First-principles data

yttrium calcium oxyborate (Ca₄YO(BO₃)₃) in Cm, #8 / r²SCAN, static, by perturbation theory / powder-averaged static SHG coefficient 1.45 pm/V / max. static d_eff (all polarizations parallel) 2.18 pm/V